Calculated properties

compound  space group  method  remark  calculated excess of the least direct gap over the band gap by G0W0, before the exciton [eV]
cubic Rb₂Se  -  G0W0@r2SCAN  -  0.31
mimetite (Pb₅(AsO₄)₃Cl)  -  G0W0@r2SCAN  -  0.27
SrB3PO8  P212121  G0W0@r2SCAN  -  0.00
Ho3GaS6  Cmc21  G0W0@r2SCAN  4f levels left out  0.02
Sr3Ga4O9  P-1  G0W0@r2SCAN  -  0.06
wurtzite LiF  P63mc  G0W0@r2SCAN  -  0.00
monazite-type SrSeO₄  -  G0W0@r2SCAN  -  0.03
Be₂B₂O₅  Cmc2₁  G0W0@r2SCAN  -  0.22
SrGa2S4  Cccm  G0W0@r2SCAN  -  0.09
Si5As3H  C2/m  G0W0@r2SCAN  -  0.03
NaBa₂O(BO₃)  C2/c  G0W0@r2SCAN  -  0.07
SrZn(CN₂)₂  I4̄2d  G0W0@r2SCAN  -  0.34
K₂ZrWN₄  I4̄  G0W0@r2SCAN  -  0.04
BaB4O7  Pmn21  G0W0@r2SCAN  -  0.41
NaZn₂InSe₄  R3̄m  G0W0@r2SCAN  -  0.15
NaBaTeF  P4/nmm  G0W0@r2SCAN  -  0.00